When C in an interstitial position (Cᵢ) in zinc-blende gallium(III) phosphide [F4̄3m, no. 216] (charge state +1, 1 unpaired electron, free-carrier scattering neglected, defect concentration 1 × 10²⁰ cm⁻³) is calculated with HSE06 (partly with r²SCAN force constants) + T-matrix and Boltzmann transport (remark: the same calculation in r2SCAN missed its lab check on dopants that give free carriers; the defect's scattering is probably a little low; leaves out scattering by the defect's spin or reorientation; from a small supercell, whose images affect the defect strongly), the reduction of the lattice thermal conductivity at 300 K is 66 % and the added thermal resistivity at 300 K is 17 m K/kW.
When TS3 for Si–N cleavage in SiF₃-N(SiH₃)₂ (Si3N4 cluster model) by HF₂⁻ in water (6 further explicit waters, etchant at 1 mol/L, associative path; at this point: 2 H transfers) is calculated with B3LYP-D4/C-PCM, the Si-N distance (bond to the leaving group) is 1.887 Å and the magnitude of the imaginary frequency is 539 cm-1.
We ran PBEsol ΔSCF on r²SCAN+rVV10 geometries on an N atom (in C2H6N; bonded to 2 C, and to Hf of the surface) of the adsorbed product of the step Ta(NMe2)5 → Ta(NMe2)4* + NMe2* on clean m-HfO₂(1̄11) (coverage 0.76 × 10¹⁴ cm⁻²) (remark: not checked against measurements; the product may have lower forms) and found that its core-level N 1s binding-energy shift (relative to N bonded to 2 C and Ta in gaseous Ta(NMe2)5, a mean over 5 such atoms) is -0.67 eV.
When H_i near the o-HfO₂(100)/a-Al₂O₃ interface (z = 3.5 Å into a-Al₂O₃ (z = 0 at interface 1), nearest bonded atoms 1 O at q = +1 and 2 Al at q = -1) is calculated with HSE06 hybrid DFT (remark: one site in one model; a metastable level; this method missed its lab check; includes rebonding), the vertical level above valence band of orthorhombic HfO2 (charge 0 to -1) is 5.14 eV, the relaxation energy after the vertical transition (charge 0 to -1) is 2.68 eV, the vertical level above valence band of orthorhombic HfO2 (charge -1 to 0) is 0.44 eV, the relaxation energy after the vertical transition (charge -1 to 0) is 2.02 eV and the mass-weighted displacement ΔQ between the charge states (0/-1) is 5.7 amu^½ Å.